Simulation summary

Task: estimate the PBE result for tetragonal K1 La1 O6 Zr2 (space group #123) (at 5 GPa) (remark: doubtful).
Answer: hole mass (harmonic mean over directions) 1.642 m_e

Q: What does PBEsol give for rhombohedral bismuth telluride (space group #166) (-0.75% biaxial strain in the (0001) plane) (remark: doubtful: the gap is so narrow that the bands may be inverted)?
A: The hole mass (harmonic mean over directions) is 0.056 m_e.
As measured, unstrained Bi2Te3 (R-3m) has a hole mass of 0.2 m_e (300 K).

Q: What does PBEsol give for tetragonal O5 Ti1 W1 (space group #107) (at 8 GPa) (remark: doubtful)?
A: The hole mass (harmonic mean over directions) is 1.396 m_e.

Q: What does rev-vdW-DF2 give for trigonal S6 Ti2 Zr1 (space group #164) (on the lattice of ZrSn2S6)?
A: The hole mass (harmonic mean over directions) is 0.768 m_e.

Q: What does r2SCAN+D3(BJ) give for trigonal Ga3 In1 Se4 (space group #156)?
A: The hole mass (harmonic mean over directions) is 0.298 m_e.

Q: What does revPBE give for w-boron nitride (space group #186) (+1.2% uniaxial strain along [1-100])?
A: The hole mass (harmonic mean over directions) is 0.696 m_e, the energy relative to the unstrained cell is 2.306 meV/atom and the uniaxial stress, positive in tension is 10.38 GPa.

Task: estimate the r2SCAN+rVV10 result for Al3As2Sb (space group P3m1) (+1.5% biaxial strain in the (10-10) plane, other dimensions held).
Answer: hole mass (harmonic mean over directions) 0.249 m_e, energy relative to the unstrained cell 5.616 meV/atom and mean in-plane stress, positive in tension 2.376 GPa

Q: What does r²SCAN give for MgZnSn2O6 (space group R3) (at 8 GPa)?
A: The hole mass (harmonic mean over directions) is 1.988 m_e.

Q: What does vdW-DF-cx give for delafossite CuYO₂ (space group #166) (remark: doubtful)?
A: The hole mass (harmonic mean over directions) is 1.663 m_e.

Q: What does GFN1-xTB (tight binding) give for willemite-II silicon nitride (-1.5% biaxial strain in the (110) plane) (remark: doubtful)?
A: The hole mass (harmonic mean over directions) is 2.290 m_e.

Q: What does PBE give for tetragonal Ga1 Na1 S2 (space group #122)?
A: The hole mass (harmonic mean over directions) is 0.638 m_e.

Q: What does LDA give for rhombohedral lanthanum gallate (+1.5% uniaxial strain along [0001], other dimensions held) (remark: doubtful)?
A: The hole mass (harmonic mean over directions) is 1.591 m_e.